Calculated properties

Crystal; System; Functional; Remark; ¹⁷O NMR quadrupolar coupling parameter C_Q [MHz]; Electric field gradient asymmetry parameter
amorphous InGaZnO₄; O atom (bonded to 1 In and 2 Ga at 1.82 to 2.23 Å), pristine, quenched model 7; DFT-r2SCAN; "such values missed their lab check; a learned potential made the glass"; -3.00; 0.86